Calculated properties

La2AuSb [Cmcm] was studied in r2SCAN+rVV10, where its ratio of absorption cross-section to particle volume for a small sphere suspended in water at wavelengths of 400 to 700 nm equals 17 μm²/μm³ and its ratio of absorption cross-section to particle volume for a small sphere suspended in water at wavelengths of 700 to 1350 nm equals 9.4 μm²/μm³.
NiCu4Zn3 [Immm] was studied in r²SCAN, where its ratio of absorption cross-section to particle volume for a small sphere suspended in water at wavelengths of 400 to 700 nm equals 24 μm²/μm³ and its ratio of absorption cross-section to particle volume for a small sphere suspended in water at wavelengths of 700 to 1350 nm equals 2.6 μm²/μm³.
ZrNb3 [Immm] was studied in r²SCAN, where its ratio of absorption cross-section to particle volume for a small sphere suspended in water at wavelengths of 400 to 700 nm equals 15 μm²/μm³ and its ratio of absorption cross-section to particle volume for a small sphere suspended in water at wavelengths of 700 to 1350 nm equals 3.1 μm²/μm³.
Within r²SCAN, NbV3W2 [Cmmm] is found to have a ratio of absorption cross-section to particle volume for a small sphere suspended in water at wavelengths of 400 to 700 nm of 11 μm²/μm³ and a ratio of absorption cross-section to particle volume for a small sphere suspended in water at wavelengths of 700 to 1350 nm of 5.1 μm²/μm³.
SrMnC [P4/nmm] was studied in r2SCAN+rVV10, where its ratio of absorption cross-section to particle volume for a small sphere suspended in water at wavelengths of 400 to 700 nm equals 26 μm²/μm³ and its ratio of absorption cross-section to particle volume for a small sphere suspended in water at wavelengths of 700 to 1350 nm equals 8.3 μm²/μm³.
Within r²SCAN, Y2Au4InGa3 [P-4m2] is found to have a ratio of absorption cross-section to particle volume for a small sphere suspended in water at wavelengths of 400 to 700 nm of 20 μm²/μm³ and a ratio of absorption cross-section to particle volume for a small sphere suspended in water at wavelengths of 700 to 1350 nm of 5.9 μm²/μm³.
Within r²SCAN, YPt2Al [Pnma] is found to have a ratio of absorption cross-section to particle volume for a small sphere suspended in water at wavelengths of 400 to 700 nm of 15 μm²/μm³ and a ratio of absorption cross-section to particle volume for a small sphere suspended in water at wavelengths of 700 to 1350 nm of 6.1 μm²/μm³.
Cu4Zn4Al [I4/mmm] was studied in r²SCAN, where its ratio of absorption cross-section to particle volume for a small sphere suspended in water at wavelengths of 400 to 700 nm equals 14 μm²/μm³ and its ratio of absorption cross-section to particle volume for a small sphere suspended in water at wavelengths of 700 to 1350 nm equals 3.5 μm²/μm³.
Within r²SCAN, ScPd2ZnAl2 [P-3m1] is found to have a ratio of absorption cross-section to particle volume for a small sphere suspended in water at wavelengths of 400 to 700 nm of 22 μm²/μm³ and a ratio of absorption cross-section to particle volume for a small sphere suspended in water at wavelengths of 700 to 1350 nm of 4.9 μm²/μm³.
Within r²SCAN, NaBa2Ag2 [P4/mbm] is found to have a ratio of absorption cross-section to particle volume for a small sphere suspended in water at wavelengths of 400 to 700 nm of 42 μm²/μm³ and a ratio of absorption cross-section to particle volume for a small sphere suspended in water at wavelengths of 700 to 1350 nm of 8.3 μm²/μm³.
CaNi2Al3 [P6/mmm] was studied in r²SCAN, where its ratio of absorption cross-section to particle volume for a small sphere suspended in water at wavelengths of 400 to 700 nm equals 17 μm²/μm³ and its ratio of absorption cross-section to particle volume for a small sphere suspended in water at wavelengths of 700 to 1350 nm equals 9.0 μm²/μm³.
Within r²SCAN, HfAuB [Cmcm] is found to have a ratio of absorption cross-section to particle volume for a small sphere suspended in water at wavelengths of 400 to 700 nm of 13 μm²/μm³ and a ratio of absorption cross-section to particle volume for a small sphere suspended in water at wavelengths of 700 to 1350 nm of 5.9 μm²/μm³.
Within r²SCAN, La2Mg3Pd2 [C2/m] is found to have a ratio of absorption cross-section to particle volume for a small sphere suspended in water at wavelengths of 400 to 700 nm of 24 μm²/μm³ and a ratio of absorption cross-section to particle volume for a small sphere suspended in water at wavelengths of 700 to 1350 nm of 4.7 μm²/μm³.
Mg2Zn2Al [P4/mbm] was studied in r²SCAN, where its ratio of absorption cross-section to particle volume for a small sphere suspended in water at wavelengths of 400 to 700 nm equals 9.8 μm²/μm³ and its ratio of absorption cross-section to particle volume for a small sphere suspended in water at wavelengths of 700 to 1350 nm equals 1.4 μm²/μm³.
Within r²SCAN, IrGeAs [P2_1/c] is found to have a ratio of absorption cross-section to particle volume for a small sphere suspended in water at wavelengths of 400 to 700 nm of 4.9 μm²/μm³ and a ratio of absorption cross-section to particle volume for a small sphere suspended in water at wavelengths of 700 to 1350 nm of 1.8 μm²/μm³.
Within r²SCAN, BaCuZnSi2 [I-4m2] is found to have a ratio of absorption cross-section to particle volume for a small sphere suspended in water at wavelengths of 400 to 700 nm of 13 μm²/μm³ and a ratio of absorption cross-section to particle volume for a small sphere suspended in water at wavelengths of 700 to 1350 nm of 9.1 μm²/μm³.
Within r²SCAN, Ni2MnAl [Fm-3m] is found to have a ratio of absorption cross-section to particle volume for a small sphere suspended in water at wavelengths of 400 to 700 nm of 21 μm²/μm³ and a ratio of absorption cross-section to particle volume for a small sphere suspended in water at wavelengths of 700 to 1350 nm of 10 μm²/μm³.
La2Au2Bi [P4/mbm] was studied in r2SCAN+rVV10, where its ratio of absorption cross-section to particle volume for a small sphere suspended in water at wavelengths of 400 to 700 nm equals 17 μm²/μm³ and its ratio of absorption cross-section to particle volume for a small sphere suspended in water at wavelengths of 700 to 1350 nm equals 5.5 μm²/μm³.
Mg2NiAuN [P4/mmm] was studied in r²SCAN, where its ratio of absorption cross-section to particle volume for a small sphere suspended in water at wavelengths of 400 to 700 nm equals 20 μm²/μm³ and its ratio of absorption cross-section to particle volume for a small sphere suspended in water at wavelengths of 700 to 1350 nm equals 4.9 μm²/μm³.
Y2SeBr2 [R-3m] was studied in r2SCAN+rVV10, where its ratio of absorption cross-section to particle volume for a small sphere suspended in water at wavelengths of 400 to 700 nm equals 39 μm²/μm³ and its ratio of absorption cross-section to particle volume for a small sphere suspended in water at wavelengths of 700 to 1350 nm equals 18 μm²/μm³.
Within r²SCAN, La5Ni2Au5 [C2/m] is found to have a ratio of absorption cross-section to particle volume for a small sphere suspended in water at wavelengths of 400 to 700 nm of 23 μm²/μm³ and a ratio of absorption cross-section to particle volume for a small sphere suspended in water at wavelengths of 700 to 1350 nm of 5.6 μm²/μm³.
Within r²SCAN, Sr3Ir2Zn3 [Cmcm] is found to have a ratio of absorption cross-section to particle volume for a small sphere suspended in water at wavelengths of 400 to 700 nm of 18 μm²/μm³ and a ratio of absorption cross-section to particle volume for a small sphere suspended in water at wavelengths of 700 to 1350 nm of 5.7 μm²/μm³.
Within r²SCAN, LaMgGa3 [Cmcm] is found to have a ratio of absorption cross-section to particle volume for a small sphere suspended in water at wavelengths of 400 to 700 nm of 13 μm²/μm³ and a ratio of absorption cross-section to particle volume for a small sphere suspended in water at wavelengths of 700 to 1350 nm of 5.7 μm²/μm³.
SrMg2In3 [P6_3/mmc] was studied in r²SCAN, where its ratio of absorption cross-section to particle volume for a small sphere suspended in water at wavelengths of 400 to 700 nm equals 12 μm²/μm³ and its ratio of absorption cross-section to particle volume for a small sphere suspended in water at wavelengths of 700 to 1350 nm equals 2.5 μm²/μm³.
TiPd5Ge [P4/mmm] was studied in r²SCAN, where its ratio of absorption cross-section to particle volume for a small sphere suspended in water at wavelengths of 400 to 700 nm equals 9.5 μm²/μm³ and its ratio of absorption cross-section to particle volume for a small sphere suspended in water at wavelengths of 700 to 1350 nm equals 2.5 μm²/μm³.
HfNbMo [Imma] was studied in r²SCAN, where its ratio of absorption cross-section to particle volume for a small sphere suspended in water at wavelengths of 400 to 700 nm equals 9.7 μm²/μm³ and its ratio of absorption cross-section to particle volume for a small sphere suspended in water at wavelengths of 700 to 1350 nm equals 3.7 μm²/μm³.
La3Pd2Zn9 [Immm] was studied in r²SCAN, where its ratio of absorption cross-section to particle volume for a small sphere suspended in water at wavelengths of 400 to 700 nm equals 20 μm²/μm³ and its ratio of absorption cross-section to particle volume for a small sphere suspended in water at wavelengths of 700 to 1350 nm equals 4.3 μm²/μm³.
YPdCu [C2/m] was studied in r²SCAN, where its ratio of absorption cross-section to particle volume for a small sphere suspended in water at wavelengths of 400 to 700 nm equals 18 μm²/μm³ and its ratio of absorption cross-section to particle volume for a small sphere suspended in water at wavelengths of 700 to 1350 nm equals 6.3 μm²/μm³.
Within r²SCAN, Ta3VGe2C2 [P3m1] is found to have a ratio of absorption cross-section to particle volume for a small sphere suspended in water at wavelengths of 400 to 700 nm of 13 μm²/μm³ and a ratio of absorption cross-section to particle volume for a small sphere suspended in water at wavelengths of 700 to 1350 nm of 4.6 μm²/μm³.
Within r²SCAN, Rb2AgHg [P2_1/m] is found to have a ratio of absorption cross-section to particle volume for a small sphere suspended in water at wavelengths of 400 to 700 nm of 29 μm²/μm³ and a ratio of absorption cross-section to particle volume for a small sphere suspended in water at wavelengths of 700 to 1350 nm of 16 μm²/μm³.
Pd4InSn12 [Im-3] was studied in r²SCAN, where its ratio of absorption cross-section to particle volume for a small sphere suspended in water at wavelengths of 400 to 700 nm equals 11 μm²/μm³ and its ratio of absorption cross-section to particle volume for a small sphere suspended in water at wavelengths of 700 to 1350 nm equals 2.9 μm²/μm³.
Within r²SCAN, BaRhZn2In [P4/mmm] is found to have a ratio of absorption cross-section to particle volume for a small sphere suspended in water at wavelengths of 400 to 700 nm of 13 μm²/μm³ and a ratio of absorption cross-section to particle volume for a small sphere suspended in water at wavelengths of 700 to 1350 nm of 6.8 μm²/μm³.